DFT results

| Compound | Symmetry | Case | Theory | Remark | Result | experimental value |
|---|---|---|---|---|---|---|
| Al3AsInP3 | P3m1 | on the lattice of GaAl3P3As | MACE-MPA-0 (machine-learned potential) | - | elastic constant C44 29.78 GPa; Poisson's ratio νH in the Hill approximation 0.344; polycrystalline P-wave velocity 6.555 km s⁻¹; transverse acoustic velocity vT in polycrystalline form 3.195 km s⁻¹; elastic-constant Debye temperature TD 384.5 K | - |
| La2NiP | Pnma | - | LDA | - | DOS within ~0.4 eV of EF 0.776 states/eV per atom | - |
| GaNiV6 | Pm-3 | - | r²SCAN | - | E_form -0.19 eV atom⁻¹ | - |
| CdF4Pb | P4/mmm | at 10 GPa | GGA-PBEsol | - | CBM effective mass 0.43 m_e | - |
| alpha-SnSe | Pnma | +1.2% shear strain between [100] and [010] | DD-RSH-CAM | - | theoretical energy gap 0.96 eV | unstrained SnSe (orthorhombic, Pnma): band gap 0.9 eV |
| Co7Pd3 | C2/m | - | PET-OMat-S (machine-learned potential) | - | lowest optical phonon frequency at Γ (imaginary shown as negative) 95.03 1/cm | - |
| SeTe | Fm-3m | - | GGA-PBEsol | - | E_form 0.03 eV atom⁻¹ | - |
| In2O4Pb | R-3m | - | LDA | doubtful: it includes the strain energy of another functional's geometry | E_form -1.56 eV atom⁻¹ | - |
| In3AuAl3Ge2 | P-62m | -2.4% biaxial strain in the (10-10) plane | LDA | - | theoretical energy gap 0.00 eV | - |
| CKNO | R3m | - | r²SCAN | - | unit-cell edge length a 4.150 Å; lattice constant c 15.94 Å; density 1.700 g/cc; avg. NN distance rNN 1.595 Å | - |
| Ni4Pt5Ti | P4/mmm | - | vdW-DF-C09 | doubtful | magnetization M 0.29 Bohr magnetons per atom | - |
| Ag5AuLa4 | Amm2 | - | optPBE-vdW | - | mean atomic volume 26.7 Å3/atom | - |